Computed values

a single Ir adatom on one layer of pseudomorphic Ir on Rh(111) by GGA-PBEsol (remark: the same calculation in r2SCAN+rVV10 missed its lab check on metal adatoms; the added element's arrangement is assumed) → adsorption energy from the free atom (negative if bound) -6.114 eV
gas-phase dissociative ionization e⁻ + GaMe2(CH2Ph) → GaMe2⁺ + CH2Ph + 2 e⁻ by B2GP-PLYP-D3(BJ)//ωB97X-D3(BJ) (remark: not checked against measurements; spin-contaminated) → thermochemical threshold energy at 0 K 8.78 eV
beta-gallium(III) oxide, interstitial W by DD-RSH-CAM (remark: a lower state may be missing; this method missed its lab check on levels) → zero phonon line (hole capture at charge +4) 3.10 eV, relaxation energy (hole capture at charge +4) 1.10 eV, mean phonon energy (hole capture at charge +4) 83 meV, lower bound on the Huang Rhys factor (hole capture at charge +4) 13.2, classical barrier to nonradiative capture (hole capture at charge +4) 0.91 eV, emission peak if radiative (hole capture at charge +4) 2.00 eV
exchange reaction RhCl3(g) + Zn(C2H5)2(g) → Rh(C2H5)Cl2(g) + Zn(C2H5)Cl(g) by ωB97X-D3(BJ) (remark: a ground state's spin is unsure) → Rh-Cl distance (reacting bond in the first reactant) 2.16 Å, Rh-Cl Mayer bond order (reacting bond in the first reactant) 1.09, Hirshfeld charge on the Rh in the first reactant 0.47 e
gas-phase reaction SiF(OMe)3 → SiF(OMe)2 + OMe by CCSD(T)//PBE0-D3(BJ) (remark: not checked against measurements) → bond dissociation enthalpy at 298 K 527.1 kJ/mol
amorphous In-Ga oxide (In:Ga = 1:1), O atom (bonded to 3 In; 3.91 Å from the defect) at an O vacancy holding two H (charge 0; as two H on metals; the missing O was bonded to 2 In and 1 Ga; nearest metals Ga at 1.9 Å, In at 2.1 Å, In at 2.2 Å, Ga at 3.6 Å and In at 3.7 Å) by LAK on r2SCAN geometries (remark: such values missed their lab check; a learned potential made the glass) → quadrupole coupling C_Q of ¹⁷O 5.43 MHz
SiGe (F-43m) with Sb on 6.25% of the Si sites (1.5×10²¹ cm⁻³), ordered alloy, periodic array of neutral dopants, at the undoped r2SCAN lattice, no spin-orbit coupling by HSE06 on r2SCAN geometries (remark: this method missed its lab check) → optical effective mass (undoped host with as many electrons in rigid bands) 0.380 m_e, unscreened plasma energy (undoped host with as many electrons in rigid bands) 2.31 eV
Lu adatom on the Al-terminated C15 Al2Lu(111) surface, ideal surface with the energetically preferred termination by r2SCAN + transition-state theory with r2SCAN vibrations (remark: this method missed its lab check on pure metals' adatoms; uses lower magnetic states in which it wasn't relaxed) → log10 of the defect's own diffusion coefficient in cm²/s at 300 °C -17.8, log10 of the surface mass-transport diffusivity δD in cm³/s at 100 °C (stoichiometric crystal) -41.3, log10 of the surface mass-transport diffusivity δD in cm³/s at 300 °C (stoichiometric crystal) -30.4, log10 of the surface mass-transport diffusivity δD in cm³/s at 400 °C (stoichiometric crystal) -27.3
ZnO (P63mc) with Cd on 2.78% of the Zn sites (1.2×10²¹ cm⁻³), periodic array of neutral dopants, at the undoped r2SCAN lattice, no spin-orbit coupling by LAK on r2SCAN geometries (remark: the same calculation in HSE06 missed its lab check) → theoretical change in the band gap on doping (between the host-like band edges) -0.049 eV
anatase polymorph of TiO2 with 1 Mg and 2 Ta incorporated substitutionally at Ti sites for every 16 formula units, most stable configuration found, cell and ions fully relaxed, P-4m2 symmetry by HSE06 on r2SCAN+rVV10 geometries (remark: not checked against measurements) → theoretical band gap 3.7 eV
gas-phase ion-pair formation e⁻ + Ti(iPr)Cl3 → Ti(iPr)Cl2⁺ + Cl⁻ + e⁻ by r2SCAN-D4//ωB97X-D3(BJ) (remark: not checked against measurements) → thermochemical threshold energy at 0 K 8.15 eV
gas-phase dissociation nBu⁻ → CH3CH2CH2CH + H⁻, parent molecule: butyl radical by ωB97M-V//ωB97X-D3(BJ) (remark: not checked against measurements; a ground state's spin is unsure; the ion is at best metastable) → dissociation energy at 0 K 3.80 eV
gaseous RuEt(CO), name: carbonyl(ethyl)ruthenium by PBE0-D3(BJ)//ωB97X-D3(BJ) (remark: not checked against measurements; a ground state's spin is unsure) → adiabatic ionization energy (the cation is rearranged) 7.03 eV, adiabatic electron affinity 0.76 eV, anion vertical detachment energy 0.78 eV
vacuum-separated HfO2 (110) slab containing 6 cation planes and constructed from the tetragonal structure (space group P42/nmc), Miller indices referred to a 3.6 × 3.6 × 5.2 Å cell, 1 H2O adsorbed per 26 Å² surface cell on each side by r2SCAN+rVV10 (remark: not checked against measurements; it may have no barrier to the lower form; only metastable) → surface stress along the cell's 5.04 Å edge (positive if tensile) 0.23 N/m, surface stress perpendicular to the cell's 5.04 Å edge (positive if tensile) 2.26 N/m, magnitude of the shear surface stress along the cell's 5.04 Å edge 0.53 N/m
clean Ru(0001), methoxo(methyl)bis(methylcyclopentadienyl)hafnium adsorbed on a full inhibitor layer of acetic acid (bound by AcOH → C2H3O2* + ½ H2; 7.6 per nm²), less one molecule per cell,, simulation cell cross-section 1.57 nm² by r2SCAN+rVV10 → shortest distance from the molecule's C to an inhibitor's H 2.55 Å, height of the precursor's Hf above the undisturbed layer's top heavy atom 3.8 Å, net Bader charge of the adsorbed molecule 0.01 e
amorphous Si3N4 film surface with NH2 and NH site densities of 4.3 and 4.3 nm⁻², respectively, reaction [C11H19O2]* + HfCp(NMe2)3 → NMe2* + [C11H19O2]Hf(C5H5)(NMe2)2 (HfCp(NMe2)3 = (cyclopentadienyl)tris(dimethylamido)hafnium) at a full inhibitor layer of 2,2,6,6-tetramethyl-3,5-heptanedione (enol) (bound by Hthd + NH2* → C11H19O2* + NH3; 1.7 per nm²), less one molecule per cell,, cell footprint 1.16 nm², gas pressure set to 10 Pa by transition-state theory on r2SCAN+rVV10 (remark: not checked against measurements; from a constrained structure, not a true saddle; its edge-sharing tetrahedra may be unusually reactive; one patch of a glass that a learned potential made; the final products' energy is unknown; the reference layer relaxed to a lower form; the slab has a lower form; with estimated vibrations) → log10 of the net rate per site in s⁻¹, ignoring competing reactions (150 °C) -58.7, log10 of the net rate per site in s⁻¹, ignoring competing reactions (250 °C) -48.4, log10 of the net rate per site in s⁻¹, ignoring competing reactions (350 °C) -41.4